First-principles data

Calculations on K7NaSi8 [Pa-3] with DFT (r2SCAN) yield a volume of 31.6 Å³ per atom.
Calculations on NaNiTiCl7 [P-1] with DFT (PBE) yield a volume of 31.8 Å³ per atom.
Calculations on MnHAsO3 [C2/m, #12] with r²SCAN+U yield a volume of 13.4 Å³ per atom.
With r²SCAN+U, we obtain for MnVF5 [C2/m, #12] a volume of 13.6 Å³ per atom.